Simulation summary

Si• with Ge, O and Si back bonds near the interface of HfO2/SiO2 on Si0.75Ge0.25(001) coherently strained to Si (0.6 Å into the Si0.75Ge0.25 from interface 1, the upper (001) face of Si0.75Ge0.25 against SiO2, total charge 0, reaction: Si• + NH3 → Si-NH2 + H) was studied in HISS (remark: one path at one site in one model; the bonds that change differ from those named; the released atom ends up bonded, not free; the products have a lower arrangement; not checked against measurements), where its final-state energy relative to the isolated neutral dangling bond and gas-phase NH3 equals 0.31 eV.

a trivalent silicon center bonded to one Si and two O atoms near the interface in SiO2-covered Si0.75Ge0.25(110) strained to match Si (1.4 Å into the amorphous SiO2 from interface 1, total charge 0, reaction: Si• + NH3 → Si-NH2 + H) was studied in HSE (remark: one path at one site in one model; the released atom ends up bonded, not free; an end point may not be fully relaxed; the path dips below its end; not checked against measurements), where its final-state energy relative to the isolated neutral dangling bond and gas-phase NH3 equals 0.01 eV.

a Si dangling bond (backed by two O and one Si) near the interface of SiO2 on Si(110) (1.4 Å into the amorphous SiO2 from interface 1, total charge 0, reaction: Si• + NH3 → Si-NH2 + H) was studied in LC-ωPBE (remark: one path at one site in one model; the released atom ends up bonded, not free; an end point may not be fully relaxed; the path dips below its end; not checked against measurements), where its final-state energy relative to the isolated neutral dangling bond and gas-phase NH3 equals 0.03 eV.

Within HSE, a trivalent silicon defect bonded to three Si atoms near the interface of HfO2/SiO2 on Si(001) (0.6 Å into the Si from interface 4, the lower (001) face of Si against SiO2, total charge 0, reaction: Si• + NH3 → Si-NH2 + H) (remark: one path at one site in one model; the bonds that change differ from those named; the released atom ends up bonded, not free; the products have a lower arrangement; not checked against measurements) is found to have a final-state energy relative to the isolated neutral dangling bond and gas-phase NH3 of 1.10 eV.